First-principles data

When CoCu2Al4 (Cm) is calculated with MACE-MPA-0 (machine-learned potential) (remark: without LO-TO splitting), the maximum zone-center phonon frequency (no LO-TO splitting) is 339 cm^-1.
When SrRuTeO6 (P312) is calculated with PBEsol, the net magnetization is 0.22 μ_B/atom.
We ran GW (G0W0 from r²SCAN) on the (110) surface of half-Heusler TiNiGe (F-43m) (7.9 Å film) (remark: doubtful) and found that its calculated lowest direct bandgap is 0.552 eV.
We ran vdW-DF-C09 on a substitutional Br impurity at the Se site (BrSe) in Pt₂RbSe₃ (R3̄m) (on 1 of 12 sublattice sites) (remark: doubtful: it includes the strain energy of another functional's geometry) and found that its substitutional energy is 0.31 eV.